DFT results

compound  symmetry  case  theory  remark  result
zinc-blende AlAs  F-43m  Li migration by the interstitial mechanism, path: the lowest for long-range travel, charge +1  r2SCAN  not checked against measurements  activation energy for migration under hydrostatic strain, volume change -1.5% 0.708 eV; activation energy for migration under hydrostatic strain, volume change +1.5% 0.676 eV; migration energy at -2% biaxial strain in the (001) plane for the most favorable orientation 0.710 eV; migration energy at +2% biaxial strain in the (001) plane for the most favorable orientation 0.665 eV; migration energy at -1% strain under uniaxial stress along [110], most favorable orientation 0.688 eV; migration energy at +1% strain under uniaxial stress along [110], most favorable orientation 0.678 eV
zinc-blende gallium(III) arsenide  F-43m, No. 216  vacancy-mediated Al diffusion on the Ga sublattice, path: the lowest for long-range travel, charge -3  r2SCAN  a rival form or path lies close; this method missed its lab check  activation energy for migration under hydrostatic strain, volume change -1.5% 2.025 eV; activation energy for migration under hydrostatic strain, volume change +1.5% 2.009 eV; migration energy at -2% biaxial strain in the (001) plane for the most favorable orientation 1.852 eV; migration energy at +2% biaxial strain in the (001) plane for the most favorable orientation 1.869 eV; migration energy at -1% strain under uniaxial stress along [110], most favorable orientation 1.962 eV; migration energy at +1% strain under uniaxial stress along [110], most favorable orientation 1.986 eV
θ-aluminium oxide  C2/m, No. 12  diffusion of interstitial Na, path: the lowest for long-range travel along one line, charge +1  r2SCAN  a rival form or path lies close; not checked against measurements  activation energy for migration under hydrostatic strain, volume change -1.5% 0.387 eV; activation energy for migration under hydrostatic strain, volume change +1.5% 0.347 eV; E_m at -2% biaxial (001) in-plane strain 0.352 eV; E_m at +2% biaxial (001) in-plane strain 0.363 eV; migration energy at -1% strain under uniaxial stress along [100] 0.337 eV; migration energy at +1% strain under uniaxial stress along [100] 0.398 eV
4H-silicon carbide  -  vacancy-mediated Al diffusion on the Si sublattice, path: the lowest for long-range travel within one plane, charge -1  r2SCAN  a rival form or path lies close; the pair may not be bound; the supercell may bias an open shell's anisotropy; not checked against measurements  activation energy for migration under hydrostatic strain, volume change -1.5% 4.912 eV; activation energy for migration under hydrostatic strain, volume change +1.5% 4.456 eV; E_m at -2% biaxial (001) in-plane strain 5.320 eV; E_m at +2% biaxial (001) in-plane strain 4.074 eV; migration energy at -1% strain under uniaxial stress along [100], most favorable orientation 4.831 eV; migration energy at +1% strain under uniaxial stress along [100], most favorable orientation 4.587 eV
Ag  Fm-3m  H migration by the interstitial mechanism, path: the lowest for long-range travel  PBEsol  a rival form or path lies close; this method missed its lab check  activation energy for migration under hydrostatic strain, volume change -1.5% 0.257 eV; activation energy for migration under hydrostatic strain, volume change +1.5% 0.216 eV; migration energy at -2% biaxial strain in the (111) plane for the most favorable orientation 0.249 eV; migration energy at +2% biaxial strain in the (111) plane for the most favorable orientation 0.175 eV; migration energy at -1% strain under uniaxial stress along [100], most favorable orientation 0.239 eV; migration energy at +1% strain under uniaxial stress along [100], most favorable orientation 0.234 eV
fcc nickel  -  diffusion of interstitial B, path: the lowest for long-range travel  RPBE  this method missed its lab check  activation energy for migration under hydrostatic strain, volume change -1.5% 1.444 eV; activation energy for migration under hydrostatic strain, volume change +1.5% 1.374 eV; migration energy at -2% biaxial strain in the (111) plane for the most favorable orientation 1.208 eV; migration energy at +2% biaxial strain in the (111) plane for the most favorable orientation 1.147 eV; migration energy at -1% strain under uniaxial stress along [100], most favorable orientation 1.359 eV; migration energy at +1% strain under uniaxial stress along [100], most favorable orientation 1.370 eV
wurtzite aluminum nitride  P63mc, No. 186  diffusion of interstitial Ga, path: the lowest for long-range travel within one plane, charge +3  r2SCAN  a rival form or path lies close; not checked against measurements  activation energy for migration under hydrostatic strain, volume change -1.5% 1.548 eV; activation energy for migration under hydrostatic strain, volume change +1.5% 1.330 eV; E_m at +2% biaxial (001) in-plane strain 1.339 eV; migration energy at -1% strain under uniaxial stress along [100], most favorable orientation 1.432 eV; migration energy at +1% strain under uniaxial stress along [100], most favorable orientation 1.409 eV
β-Si3N4  P63/m  Ag migration by the interstitial mechanism, path: the lowest for long-range travel along one line, charge +1  r2SCAN  not checked against measurements  activation energy for migration under hydrostatic strain, volume change -1.5% 0.076 eV; activation energy for migration under hydrostatic strain, volume change +1.5% 0.073 eV; E_m at -2% biaxial (001) in-plane strain 0.091 eV; E_m at +2% biaxial (001) in-plane strain 0.061 eV; migration energy at -1% strain under uniaxial stress along [100] 0.076 eV; migration energy at +1% strain under uniaxial stress along [100] 0.072 eV